Computed values

amorphous In-Ga oxide (In:Ga = 3:1), In atom (bonded to 6 O; 3.59 Å from the defect) at an O vacancy holding one H (charge -1; as H on metal; the missing O was bonded to 4 In; nearest metals Ga at 1.6 Å, In at 2.2 Å, In at 2.3 Å, In at 2.6 Å and In at 3.7 Å) | DFT (r2SCAN) (remark: such values missed their lab check, which had only other elements; a learned potential made the glass; it may ionize in a larger cell; metals trap two of the electrons, and in HSE06 such forms are almost never as stable as charge +1) | ¹¹⁵In quadrupolar coupling constant C_Q: 271 MHz | EFG asymmetry parameter η: 0.48
SiF4 adsorbed on Si-terminated ZrSi2(021) (axes c < a < b) | detailed balance with unit sticking on optB88-vdW//rev-vdW-DF2 (remark: the same calculation in rev-vdW-DF2 missed its lab check on binding energies) | log10(k_des/s⁻¹) at 200 °C: 12.3 | log10(k_des/s⁻¹) at 300 °C: 12.6 | log10(k_des/s⁻¹) at 400 °C: 12.8
ZnInGaO4 (zinc indium gallium oxide) [R3m], Hf replacing Ga (Hf_Ga), μi = μi(pure element) for every species | rev-vdW-DF2 with HSE06 band edges (remark: not checked against measurements) | defect formation enthalpy with the Fermi energy at midgap: -4.55 eV | most stable charge state with the Fermi level at midgap: 1 e
TaC (tantalum carbide) [Fm-3m], randomly distributed Ti_Ta substitutional defects, 2.9 defects per 100 lattice sites, i.e. 6% of the Ta sublattice | DFT-PBEsol | d_min(Ti–Ti): 3.10 Å | d_min(Ti–Ta): 3.09 Å | d_min(Ti–C): 2.18 Å | d_min(Ta–Ta): 3.10 Å | d_min(Ta–C): 2.19 Å | d_min(C–C): 3.08 Å
one Li atom on free-standing monolayer 1H-WS2 with a vacancy of one W and three of its S neighbours (cut from the upper face), where it lands from above | r2SCAN+rVV10 | Bader charge on the Li atom: 0.91 e | Hirshfeld magnetic moment of Li: 0.02 μ_B | total spin moment M_tot: 1 μ_B | nearest-neighbour Li–S distance: 2.46 Å | nearest-neighbour Li–W distance: 2.94 Å
m-phase HfO2 (P21/c), uncompensated V_O site fraction 3.12%, sharing the in-plane lattice of the polar phase's (111) film at +2% biaxial strain, in the orientation where its own energy is lowest, Hf32O62 computational cell | r2SCAN+rVV10 | volume/cation: 33.01 Å3 | σ∥ (mean in-plane stress, tensile positive): -2.6 GPa
As1 In4 P3 [P-43m], Si replacing P (Si_P), ordered alloy | hybrid DFT (HSE06) | shortest Si–In bond length, q = 0: 2.55 Å | Si displacement from the ideal lattice site, charge state 0: 0.07 Å
Mg-Zr co-doped wurtzite GaN with 8.33% Mg and 8.33% Zr on the cation sites, zero pressure, one Ga40Mg4Zr4N48 SQS, single-domain state | hybrid DFT (HSE06) (remark: the same calculation in r2SCAN+rVV10 missed its lab check) | piezo coefficient d33: 5.3 pm/V | piezo coefficient d31: -2.3 pm/V | piezo coefficient d15: -3.3 pm/V | substrate-clamped piezoelectric response d33,f along c: 3.84 pm/V
Si–N bond scission by N(CH3)4⁺/OH⁻ in water for the SiF3-N(SiH3)2 cluster model of silicon nitride, 3 additional explicit water molecules, 1 M preassociated etchant, associative pathway | PBE0-D3(BJ)/SMD//B3LYP-D4 (remark: this method missed its lab check; ωB97M-V's Si-N barriers are far below those from measured etch rates) | ΔG‡(25 °C, largest rise from reactants or any earlier minimum): 76.9 kJ mol⁻¹ | log10(k_Eyring/s⁻¹) per bond at 25 °C with 1 mol/L pre-associated etchant: -0.7
Mo self-diffusion in bulk bcc Mo | DFT-PBEsol (remark: the same calculation in r2SCAN missed its lab check) | total activation energy for diffusion: 4.22 eV
polar o-phase of ZrO2 (Pca2₁), (011) film, equibiaxial strain -3%, single domain, long axis labelled 1, polarization axis labelled 3 with its sense taken from the fluorite parent | DFT (r2SCAN) (remark: not checked against measurements) | stiffness coefficient C44: 82 GPa | stiffness coefficient C55: 97 GPa | stiffness coefficient C66: 138 GPa
monoclinic HfO2(001)/amorphous SiO2 stack, Si atom (bonded to 2 O at 1.67 to 2.00 Å and 1 Si at 2.58 Å; 3.3 Å from the defect's centre; 2.6 Å into the amorphous SiO2 from the interface) at interstitial Hf (charge -2; 1.1 Å into the amorphous SiO2 from the interface) in a stack | HSE06 ΔSCF (remark: atoms' shifts narrowly missed their lab check; one small model of the interface; includes a wider rearrangement of the stack; atoms move off their sites; the frozen core made Si's shifts 12% too large in test molecules) | EB − ⟨EB⟩ for Si 2p (average taken inside the amorphous SiO2 without the defect): -4.84 eV